First-principles data

Compound, Space group, Functional, Result
intermetallic MnIrPd6, Fm-3m, r²SCAN, absorption cross section per unit volume of a small sphere in water from 400 to 700 nm 17 μm²/μm³; absorption cross section per unit volume of a small sphere in water from 700 to 1350 nm 2.8 μm²/μm³
ScTiAg4Al2, P4/mmm, r²SCAN, mean Bader charge on scandium atoms 1.55 e; mean Bader charge on titanium atoms 1.38 e; mean Bader charge on silver atoms -1.14 e; mean Bader charge on aluminum atoms 0.82 e
MgRb2BrCl3, Immm, r2SCAN+rVV10, Rb 4p orbital occupancy per atom 6.0; occupied Rb 4p band centre relative to the VBM -8.83 eV; Br 4p orbital occupancy per atom 5.8; occupied Br 4p band centre relative to the VBM -1.23 eV; Cl 3p orbital occupancy per atom 5.8; occupied Cl 3p band centre relative to the VBM -1.20 eV
intermetallic HfOsIrGa, F-43m, r²SCAN, NN Hf–Ir separation 2.72 Å; NN Hf–Os separation 2.72 Å; NN Os–Ga separation 2.72 Å
bismuth scandium sulfide (BiScS2), R-3m, r²SCAN, real dielectric function ε_1(633 nm) 9.6; imaginary part of the relative permittivity at 633 nm 6.3
tungsten molybdenum boride (W3MoB4), Imm2, r²SCAN, shear elastic modulus 220 GPa; elastic modulus 547 GPa; Poisson coefficient 0.24; density 13.9 g/cm³; modulus of hydrostatic compression 353 GPa; universal anisotropy index A^U 0.12
Rb3Ag2CeF9, P-3m1, r²SCAN, computed min. direct gap 0.18 eV
scandium vanadium oxide (Sc3VO), P4/mmm, r²SCAN, "volume dependence of the magnetic moment, ∂ln m/∂ln V 0.33; modulus of hydrostatic compression 94.3 GPa"
Eu2GeO5, C2/c, r²SCAN, Eu 5d orbital occupancy per atom 1.1; occupied Eu 5d band centre relative to the VBM -2.78 eV; Eu 4f orbital occupancy per atom 6.2; occupied Eu 4f band centre relative to the VBM -0.98 eV; Ge 4s orbital occupancy per atom 0.5; occupied Ge 4s band centre relative to the VBM -6.93 eV
calcium lanthanum palladium phosphide (CaLaPd2P2), P6_3/mmc, r²SCAN, wavelength of the reflectance dip 550 nm; reflectance at the dip 34 %
cobalt manganese sulfide (Co4MnS8), C2/m, r²SCAN, mean Bader charge on cobalt atoms 0.78 e; mean Bader charge on manganese atoms 1.29 e; mean Bader charge on sulfur atoms -0.55 e
intermetallic Y3Cu2Al, P4/mmm, r²SCAN, reflectivity at 450 nm 44 %; reflectivity at 550 nm 49 %; reflectivity at 633 nm 54 %; reflectivity at 650 nm 52 %
cesium lithium aluminum oxide (Cs2Li3AlO4), Ibam, HSE06, computed min. direct gap 5.70 eV; computed E_g (with SOC) 5.70 eV
zirconium palladium germanide (ZrPd7Ge2), I4/mmm, r²SCAN, Ge 4p orbital occupancy per atom 2.8; centroid of the occupied Ge 4p PDOS (E_F = 0) -4.29 eV
intermetallic Y3Ni2Ag, P4/mmm, r²SCAN, plasma frequency ω_p 5.00 eV; root mean square (RMS) electron velocity on the Fermi surface 5.34 ×10⁵ m/s; product of resistivity and mean free path 11.0 ×10⁻¹⁶ Ω m²; lowest Drude plasma frequency 4.30 eV; highest plasma frequency ω_p in any direction 5.31 eV; figure of merit ρλ along the optimal transport axis 9.96 ×10⁻¹⁶ Ω m²
C20H12Cl2N2Pd, P-1, r2SCAN+rVV10, electron effective mass for density of states calculations 2.7 m_e; effective density of states at the conduction band edge at 300 K 1.1e+20 per cm³; energy separation to the next conduction band 0.05 eV; valence-band hole effective mass 14 m_e; valence-band density-of-states effective mass 7.2 m_e; hole effective density of states (Nv) at 300 K 4.8e+20 per cm³